Calculated properties

formula, case, theory, remark, result
MoCp(CO)2(NO) adsorbed on Mo(110) precovered with 9.1 NH per nm², lateral cell area: 1.75 nm², rev-vdW-DF2, -, longest C-O bond length within the adsorbate 1.36 Å; Mo-N bond length within the adsorbate 2.08 Å; N-O bond length within the adsorbate 1.44 Å
wurtzite BeO with 8.33% Zn on the cation sublattice, "stress-free, Be44Zn4O48 SQS supercell, one configuration, monodomain", DFT-LDA, not checked against measurements, "piezoelectric constant e33 0.55 C/m²; piezoelectric constant e31 -0.31 C/m²; piezoelectric constant e15 -0.15 C/m²; piezoelectric constant e31,f of a clamped film -0.43 C/m²"